compound  symmetry  method  remark  energy relative to the Cmm2 structure [meV/atom]
MoRe  Pm-3m  r²SCAN  doubtful: it includes the strain energy of another functional's geometry  -25.64